DFT results

Calculations on cubic Fe$_{13}$Ge$_{3}$ (Pm$\bar{3}$m) (+1.5% biaxial strain parallel to (001)) with PBEsol yield a magnetic moment of 1.6 μB/atom. Calculations on monoclinic FeCo$_{3}$Au$_{3}$ (Cm) with PBEsol yield a magnetic moment of 1.1 μB/atom. With HISS, we obtain for tetragonal FeCo$_{2}$Ni (I$\bar{4}$m2) (-1.6% biaxial strain parallel to (001)) (remark: doubtful: the run may have ended in a false, metastable or unconverged electronic or spin state) a magnetic moment of 1.8 μB/atom. With PBEsol+SOC, we obtain for cubic RuNiCoGa (F$\bar{4}$3m) a magnetic moment of 0.5 μB/atom. Calculations on Sc2FeCo (P4/mmm) with LDA yield a magnetic moment of 0.1 μB/atom. Experimentally, LaFeO3 (orthorhombic perovskite, Pnma) has a saturation moment per atom of 0.0088 μB (single crystal, in a saturating field, weak ferromagnetic moment of canted antiferromagnet). Calculations on cubic LaFeO3 (Pm-3m) with PBEsol yield a magnetic moment of 0.5 μB/atom. Calculations on orthorhombic Fe$_{2}$PdAl$_{2}$B$_{2}$ (Cmmm) (-2.4% biaxial strain parallel to (001)) with PBEsol yield a magnetic moment of 0.3 μB/atom. With r²SCAN, we obtain for YbCu2 (Fd-3m) (on the lattice of YbPt2) (remark: 4f moments left out) a magnetic moment of 0.0 μB/atom. With PBEsol, we obtain for rhombohedral TaRu$_{2}$CrN$_{4}$ (R3m) a magnetic moment of 0.4 μB/atom. With PBEsol, we obtain for trigonal Ni$_{7}$Cu$_{2}$ (P$\bar{3}$1m) (under 4 GPa) a magnetic moment of 0.4 μB/atom. With r²SCAN, we obtain for cubic MoNi$_{7}$ (Fm$\bar{3}$m) a magnetic moment of 0.3 μB/atom. Calculations on tetragonal KTiF$_{2}$Cl$_{2}$ (P4/mmm) with PBEsol yield a magnetic moment of 0.2 μB/atom.